Simulation summary

formula & symmetry & functional & result \\
\hline
C$_9$H$_{12}$N$_2$O & P2$_1$, no. 4 & r2SCAN+rVV10 & average atomic basin volume of carbon from Bader analysis 9.6 Å3; average atomic basin volume of hydrogen from Bader analysis 5.5 Å3; average atomic basin volume of oxygen from Bader analysis 16.5 Å3; average atomic basin volume of nitrogen from Bader analysis 14.5 Å3 \\
CoRhNbO6 & P42nm & r2SCAN+U & average atomic basin volume of cobalt from Bader analysis 7.1 Å3; average atomic basin volume of rhodium from Bader analysis 10.8 Å3; average atomic basin volume of niobium from Bader analysis 8.9 Å3; average atomic basin volume of oxygen from Bader analysis 11.0 Å3 \\
calcium ruthenium palladium nitride (Ca$_2$RuPdN) & P4/mmm, no. 123 & r²SCAN & C$_{abs}$/V of a small sphere in water (400–700 nm) 36 μm²/μm³; C$_{abs}$/V of a small sphere in water (700–1350 nm) 4.9 μm²/μm³ \\
Rb$_2$TiTeO$_6$ & R3, no. 146 & r2SCAN shifted to the HSE06 gap & static refractive index n(0) 1.84; ion-clamped dielectric constant 3.40; n at 589 nm 1.88; static electronic birefringence 0.077; Δn at 589 nm 0.089; Abbe coefficient 30 \\
sodium nickel manganese oxide (Na$_2$Ni$_2$MnO$_6$) & C2/m, no. 12 & r2SCAN + SOC & magnetocrystalline anisotropy energy per unit volume 0.27 MJ/m³; magnetocrystalline anisotropy energy 0.066 meV per magnetic atom \\
bismuth nickel manganese oxide (Bi$_2$NiMnO$_6$) & C2/c, no. 15 & r2SCAN+U & average atomic basin volume of bismuth from Bader analysis 17.0 Å3; average atomic basin volume of nickel from Bader analysis 8.7 Å3; average atomic basin volume of manganese from Bader analysis 6.7 Å3; average atomic basin volume of oxygen from Bader analysis 11.4 Å3 \\
BaHgSiS$_4$ & Ama2, no. 40 & r2SCAN+rVV10 & formation energy from the elements -1.2 eV/atom \\
Rb$_2$W$_2$O$_3$(O$_2$)$_4$·3H$_2$O & P-1, no. 2 & r²SCAN & dE_g/dP -15.7 meV/GPa; calculated slope of E$_g$ versus the natural logarithm of volume 0.38 eV; calculated volume deformation potential of the minimum direct band gap 0.42 eV; modulus of hydrostatic compression 24.3 GPa \\
barium zinc zirconium sulfide (Ba$_2$ZnZrS$_5$) & Cmc2$_1$, no. 36 & r2SCAN+rVV10 & dE_g/dP -41.3 meV/GPa; calculated slope of E$_g$ versus the natural logarithm of volume 2.10 eV; calculated volume deformation potential of the minimum direct band gap 1.77 eV; modulus of hydrostatic compression 50.9 GPa \\
mercury cobalt bromide (HgCoBr$_4$) & P-42c, no. 112 & r2SCAN+U+rVV10 shifted to the HSE06 gap & photon energy at which the direct absorption coefficient reaches 1 μm⁻¹ 2.99 eV; calculated E$_{onset}$ − E$_g$ 0.15 eV; photon energy at which the direct absorption coefficient reaches 10 μm⁻¹ 3.71 eV; direct absorption coefficient at 589 nm 0.00 per μm; ideal solar conversion efficiency of a 0.5 micron thick PV cell without phonon-assisted absorption 4.7 % \\
bismuth chromium niobium oxide (BiCrNbO$_6$) & Cmm2, no. 35 & r2SCAN+U & N$_v$ at room temperature 7.6e+19 cm^-3; VB1–VB2 splitting in the spin channel of the VBM 0.42 eV; energy separation between the spin-up and spin-down valence-band maxima 0.27 eV \\
Hf-Zn-Al compound HfZnAl$_4$ & Cmmm, no. 65 & r²SCAN & partial DOS of Hf 5d states at E$_F$ per eV and Hf atom 0.63; partial DOS of Zn 3d states at E$_F$ per eV and Zn atom 0.011; partial DOS of Al 3p states at E$_F$ per eV and Al atom 0.21 \\
Sr2CeNpN4 & P2/m & r²SCAN & conduction-band effective mass 1.10 m_e \\
copper niobium oxide (Cu$_3$Nb$_2$O$_8$) & P-1, no. 2 & r²SCAN & C11 162 GPa; C12 74.4 GPa; C13 73.6 GPa; C22 89.4 GPa; C23 54.0 GPa; C33 142 GPa \\
Sc6NiCu5 & Cmmm & r²SCAN & interband imaginary permittivity ε″ at 0.5 eV 81; interband imaginary permittivity ε″ at 0.75 eV 27; interband imaginary permittivity ε″ at 1 eV 11; interband imaginary permittivity ε″ at 1.25 eV 6.2; interband imaginary permittivity ε″ at 1.5 eV 5.8; interband imaginary permittivity ε″ at 2 eV 6.4 \\
BaPtO3 & P63mc & HSE06 & calculated bandgap 3.7 eV \\